We ran DFT (r2SCAN) on B on Al's site next to Si on Al's site in wurtzite AlN (P63mc) (charge +1, C1 symmetry, local vibrational mode: the 3rd highest of 4, mostly of atoms other than the defect's B and Si, in a phonon gap) (remark: its lab check passed, but had no case like this) and found that its ν_harm(¹⁵N) − ν_harm(¹⁴N) for substitution of one N at a distance of 1.55 Å from the defect B is -5.5 cm^-1.
We ran DFT-PBEsol on the band of the Ga-O stretch of OH bonded to Ga (mixed with the bend of OH bonded to two Zn; the lower in wavenumber of 2 such; 2 modes per cell) at the reacting site before the step O-H* + HfCl4 → O-HfCl3* + HCl on amorphous InGaZnO4 with 6.9 OH per nm² (1.2 nm² cell) (remark: such values missed their lab check in r2SCAN+rVV10; one small patch, and a learned potential made the glass) and found that its harmonic band position averaged over modes with intensities as weights is 615 cm^-1.
When gaseous SbMe2(NEtMe) (name: (ethylmethylamido)dimethylantimony) is calculated with r2SCAN-D4//ωB97X-D3(BJ) (remark: not checked against measurements), the vertical ionisation energy (VIE) is 7.47 eV and the adiabatic IE is 6.86 eV.
When ZnTe (F-43m) with P on 6.25% of the Te sites (1.1×10²¹ cm⁻³) (periodic array of neutral dopants, at the undoped r2SCAN+rVV10 lattice) is calculated with DFT (r2SCAN) (remark: not checked against measurements), the mean stress-free linear lattice strain is -0.773 %, the dopant lattice expansion coefficient β = (Δa/a)/N is -6.96 Å^3 and the calculated lattice-strain contribution to the doping-induced band gap change is 0.119 eV.
We ran r2SCAN+rVV10 on the P21/c monoclinic phase of ZrO₂ with Ti dopants occupying 12.5% of cation sites (clamped to the polar phase's (001) plane at -2% biaxial strain, in its own lowest orientation, one quasi-random Zr28Ti4O64 cell) and found that its mean bond length of titanium atoms is 2.004 Å.
When the Zr_Hf-F_O complex in o-hafnia (No. 29) (charge 0, spin 1/2, on the O site with 3 Hf at a mean 2.10 Å, about C1 symmetry, nucleus: Hf with 7 O at 2.05 to 2.20 Å, 3.35 Å from the atom with the most spin) is calculated with PBEsol on HSE06 geometries (remark: the electron may be partly the host's own), the integrated spin magnetization in the atom's Voronoi volume is 0.053 electrons.
When an As vacancy near the interface of pseudomorphic In₀.₅Ga₀.₅As on InP(001) (9.6 Å into the In0.5Ga0.5As from interface 2, at a site bonded to 2 Ga + 2 In, Fermi level at the VBM of In0.5Ga0.5As, against grey As) is calculated with DFT (r2SCAN) (remark: one site in one model; the defect moves or rebonds away from this site; not converged with the cell's size; not checked against measurements), the ΔHf (q = -3) is 4.83 eV.
When an intermediate of the gas-phase ligand exchange Sc(Me-amd)Cp2 + Si2H6 → ScHCp2 + CH3NC(CH3)N(CH3)SiH2SiH3 (singlet, with both the old and the new bonds; Me-amd: N,N'-dimethylacetamidinate) is calculated with ωB97M-V//ωB97X-D3(BJ) (remark: not checked against measurements), the ΔH(298 K) relative to separated reactants is 42.4 kJ/mol.